1. F₈RaSr₃ [#221]: r²SCAN shifted to the HSE06 gap static refractive index n(0) 1.48, high-frequency relative permittivity 2.20, 589 nm refractive index 1.49, Abbe no. 100, E_onset (direct absorption, α = 1/μm) 8.54 eV, calculated absorption onset relative to the band gap 0.45 eV
2. Br₆Fr₂LaNa [#225]: r²SCAN+rVV10 shifted to the HSE06 gap static refractive index n(0) 1.75, high-frequency relative permittivity 3.08, 589 nm refractive index 1.79, Abbe no. 34, E_onset (direct absorption, α = 1/μm) 5.54 eV, calculated absorption onset relative to the band gap 0.08 eV
3. ClCsI₂Pb [#123]: r²SCAN+rVV10 shifted to the HSE06 gap static refractive index n(0) 2.20, high-frequency relative permittivity 4.85, 589 nm refractive index 2.54, long-wavelength refractive-index anisotropy 0.308, optical anisotropy Δn (589 nm) 0.612, E_onset (direct absorption, α = 1/μm) 1.91 eV
4. C38H30Ge2O2Pt [P-1]: r²SCAN+rVV10 shifted to the HSE06 gap static refractive index n(0) 1.87, high-frequency relative permittivity 3.51, 589 nm refractive index 1.94, long-wavelength refractive-index anisotropy 0.102, optical anisotropy Δn (589 nm) 0.103, E_onset (direct absorption, α = 1/μm) 3.23 eV